Within HSE06 on r²SCAN geometries, a Ga atom (neighbours O at 1.88, 1.92, 1.97 and 2.05 Å; H at 1.63 Å; nearest metal Zn at 2.97 Å; 1.63 Å from the defect) at an O vacancy holding one H (charge -1; as H on metal; the missing O was bonded to 2 Ga and 1 Zn; nearest metals In at 2.0 Å, In at 2.1 Å, In at 2.4 Å, Ga at 2.8 Å and Ga at 3.5 Å) in amorphous InGaZnO4 (remark: such values missed their lab check; a learned potential made the glass; it may ionize in a larger cell; metals trap two of the electrons, and in HSE06 such forms are almost never as stable as charge +1) is found to have a ⁷¹Ga QCC (C_Q) of -26.1 MHz and an EFG asymmetry parameter η of 0.29.